First-principles data

Sr5BaS6 (space group C2/m), n-type carriers | HSE06 + SOC | Seebeck coefficient S at T = 900 K and doping concentration 1e+18 cm⁻³: -636 uV/K | Seebeck coefficient S at T = 900 K and doping concentration 1e+19 cm⁻³: -438 uV/K | Seebeck coefficient S at T = 900 K and doping concentration 1e+20 cm⁻³: -245 uV/K | Seebeck coefficient S at T = 900 K and doping concentration 1e+21 cm⁻³: -82 uV/K
Ag2SrGeSe2S2 (space group C2), n-type carriers | r²SCAN + SOC (remark: The undoped crystal's own electrons and holes change the coefficient by 10 μV/K or more up to 10¹⁸ per cm³ at 900 K, and the second set's often at heavier doping and lower temperature too. Those values hang on the gap, and on giving electrons and holes the same relaxation time. r2SCAN usually makes a gap too narrow. HSE06 gives these bands a gap of 1.09 eV) | Seebeck coefficient S at T = 900 K and doping concentration 1e+18 cm⁻³: -272 uV/K | Seebeck coefficient S at T = 900 K and doping concentration 1e+19 cm⁻³: -360 uV/K | Seebeck coefficient S at T = 900 K and doping concentration 1e+20 cm⁻³: -194 uV/K | Seebeck coefficient S at T = 900 K and doping concentration 1e+21 cm⁻³: -87 uV/K
SiN2 (space group Pa-3), n-type carriers | HSE06 + SOC | Seebeck coefficient S at T = 900 K and doping concentration 1e+18 cm⁻³: -790 uV/K | Seebeck coefficient S at T = 900 K and doping concentration 1e+19 cm⁻³: -591 uV/K | Seebeck coefficient S at T = 900 K and doping concentration 1e+20 cm⁻³: -394 uV/K | Seebeck coefficient S at T = 900 K and doping concentration 1e+21 cm⁻³: -208 uV/K
CdHgOSe (space group Pca21), n-type carriers | HSE06 + SOC | Seebeck coefficient S at T = 900 K and doping concentration 1e+18 cm⁻³: -108 uV/K | Seebeck coefficient S at T = 900 K and doping concentration 1e+19 cm⁻³: -107 uV/K
C2H3KN8O2 (space group P-1), n-type carriers | r²SCAN + SOC | Seebeck coefficient S at T = 900 K and doping concentration 1e+18 cm⁻³: -742 uV/K | Seebeck coefficient S at T = 900 K and doping concentration 1e+19 cm⁻³: -544 uV/K | Seebeck coefficient S at T = 900 K and doping concentration 1e+20 cm⁻³: -346 uV/K | Seebeck coefficient S at T = 900 K and doping concentration 1e+21 cm⁻³: -146 uV/K
kiddcreekite WSnCu6S8, valence-band holes | r²SCAN + SOC (remark: The undoped crystal's own electrons and holes change the coefficient by 10 μV/K or more up to 10¹⁸ per cm³ at 600 K and up to 10¹⁹ at 900 K, and the second set's often at heavier doping and lower temperature too. Those values hang on the gap, and on giving electrons and holes the same relaxation time. r2SCAN usually makes a gap too narrow. HSE06 gives these bands a gap of 1.60 eV) | Seebeck coefficient S at T = 900 K and doping concentration 1e+18 cm⁻³: 66 uV/K | Seebeck coefficient S at T = 900 K and doping concentration 1e+19 cm⁻³: 535 uV/K | Seebeck coefficient S at T = 900 K and doping concentration 1e+20 cm⁻³: 376 uV/K | Seebeck coefficient S at T = 900 K and doping concentration 1e+21 cm⁻³: 186 uV/K
Ta2CdBa3O9 (space group P-3m1), valence-band holes | HSE06 + SOC | Seebeck coefficient S at T = 900 K and doping concentration 1e+18 cm⁻³: 859 uV/K | Seebeck coefficient S at T = 900 K and doping concentration 1e+19 cm⁻³: 661 uV/K | Seebeck coefficient S at T = 900 K and doping concentration 1e+20 cm⁻³: 463 uV/K | Seebeck coefficient S at T = 900 K and doping concentration 1e+21 cm⁻³: 266 uV/K
NbLaBa2O6 (space group C2/m), n-type carriers | HSE06 + SOC | Seebeck coefficient S at T = 900 K and doping concentration 1e+18 cm⁻³: -742 uV/K | Seebeck coefficient S at T = 900 K and doping concentration 1e+19 cm⁻³: -544 uV/K | Seebeck coefficient S at T = 900 K and doping concentration 1e+20 cm⁻³: -348 uV/K | Seebeck coefficient S at T = 900 K and doping concentration 1e+21 cm⁻³: -169 uV/K
Ag2SrBaSe2F2 (space group P4mm), n-type carriers | r²SCAN + SOC | Seebeck coefficient S at T = 900 K and doping concentration 1e+18 cm⁻³: -498 uV/K | Seebeck coefficient S at T = 900 K and doping concentration 1e+19 cm⁻³: -303 uV/K | Seebeck coefficient S at T = 900 K and doping concentration 1e+20 cm⁻³: -130 uV/K
HgAg2SiSe4 (space group I-42m), valence-band holes | HSE06 + SOC | Seebeck coefficient S at T = 900 K and doping concentration 1e+18 cm⁻³: 583 uV/K | Seebeck coefficient S at T = 900 K and doping concentration 1e+19 cm⁻³: 539 uV/K | Seebeck coefficient S at T = 900 K and doping concentration 1e+20 cm⁻³: 344 uV/K | Seebeck coefficient S at T = 900 K and doping concentration 1e+21 cm⁻³: 163 uV/K
RhSb2 (space group P21/c), valence-band holes | r²SCAN + SOC (remark: The undoped crystal's own electrons and holes change the coefficient by 10 μV/K or more up to 10¹⁹ per cm³ at 300 K, up to 10²⁰ at 600 K and up to 10²⁰ at 900 K, and the second set's often at heavier doping and lower temperature too. Those values, of which some even have their sign reversed, hang on the gap, and on giving electrons and holes the same relaxation time. HSE06 gives these bands a gap of 0.14 eV) | Seebeck coefficient S at T = 900 K and doping concentration 1e+18 cm⁻³: -4 uV/K | Seebeck coefficient S at T = 900 K and doping concentration 1e+19 cm⁻³: 6 uV/K | Seebeck coefficient S at T = 900 K and doping concentration 1e+20 cm⁻³: 92 uV/K | Seebeck coefficient S at T = 900 K and doping concentration 1e+21 cm⁻³: 113 uV/K
Cu2Ba2TeSF2 (space group P4mm), n-type carriers | HSE06 + SOC | Seebeck coefficient S at T = 900 K and doping concentration 1e+18 cm⁻³: -568 uV/K | Seebeck coefficient S at T = 900 K and doping concentration 1e+19 cm⁻³: -372 uV/K | Seebeck coefficient S at T = 900 K and doping concentration 1e+20 cm⁻³: -196 uV/K | Seebeck coefficient S at T = 900 K and doping concentration 1e+21 cm⁻³: -103 uV/K